PBEsol on HSE06 geometries predicts that arsenic replacing gallium in hexagonal GaN (charge +1, spin 1/2, about C3v symmetry, nucleus: Ga with 4 N at 1.93 to 1.99 Å, 5.17 Å from the atom with the most spin, mean of 3 alike) (remark: this charge is never the stable one; the isotropic part lacks core polarization) has a gallium-69 contact hyperfine constant of 37.2 MHz and an anisotropic part (A∥ − a_iso)/2 of the ⁶⁹Ga hyperfine interaction of 3.67 MHz.
DD-PBE0 on HSE06 geometries predicts that a vacancy of P in zinc-blende GaP (F-43m) (charge -2, spin 1/2, about C2 symmetry, nucleus: Ga with 4 P at 2.37 to 2.39 Å, 4.26 Å from the atom with the most spin, mean of 2 alike) (remark: this charge is never the stable one; the isotropic part lacks core polarization) has a gallium-69 contact hyperfine constant of 181 MHz and an anisotropic part (A∥ − a_iso)/2 of the ⁶⁹Ga hyperfine interaction of 5.46 MHz.